{"compound": "LiAlGeSe4", "space_group": "I-4", "method": "r2SCAN+rVV10", "formation enthalpy [eV atom⁻¹]": -0.83}
{"compound": "Mg4Sc3Sb2N9", "space_group": "C2/m", "method": "r2SCAN+rVV10", "formation enthalpy [eV atom⁻¹]": -1.11}
{"compound": "ThAu2Si2", "space_group": "I4/mmm", "method": "r²SCAN", "formation enthalpy [eV atom⁻¹]": -0.57}
{"compound": "K17SrMg9OF35", "space_group": "I4mm", "method": "r2SCAN+rVV10", "formation enthalpy [eV atom⁻¹]": -3.43}
{"compound": "LaSmAl2O6", "space_group": "Pmn21", "method": "r²SCAN", "formation enthalpy [eV atom⁻¹]": -3.60}
{"compound": "Ba2Ta2O7", "space_group": "Immm", "method": "r²SCAN", "formation enthalpy [eV atom⁻¹]": -3.30}
{"compound": "GaGe2Si15Te2", "space_group": "Cmc21", "method": "r2SCAN+D4", "formation enthalpy [eV atom⁻¹]": -0.03}
{"compound": "Bi3Sc2Al3O12", "space_group": "Ia-3d", "method": "r²SCAN", "formation enthalpy [eV atom⁻¹]": -2.67}
{"compound": "Ni2Th7O12", "space_group": "P-3m1", "method": "r²SCAN", "formation enthalpy [eV atom⁻¹]": -3.62}
{"compound": "Ca8PtGe15O40", "space_group": "Cm", "method": "r2SCANh", "formation enthalpy [eV atom⁻¹]": -2.21}
{"compound": "MnTiO4", "space_group": "P4/m", "method": "r2SCAN+U", "formation enthalpy [eV atom⁻¹]": -2.53}
{"compound": "Cu2HgSnTe4", "space_group": "Pnma", "method": "PBEsol", "formation enthalpy [eV atom⁻¹]": -0.07}
{"compound": "Zn6Sc5N9", "space_group": "R-3m", "method": "LDA", "formation enthalpy [eV atom⁻¹]": -1.20}
{"compound": "Mg2CdO3", "space_group": "P-3m1", "method": "r2SCAN+rVV10", "formation enthalpy [eV atom⁻¹]": -2.42}
{"compound": "K2NiC2", "space_group": "P-3m1", "method": "r2SCAN+rVV10", "formation enthalpy [eV atom⁻¹]": 0.08}
{"compound": "V3CrRe5Al", "space_group": "I4/mmm", "method": "r²SCAN", "formation enthalpy [eV atom⁻¹]": -0.28}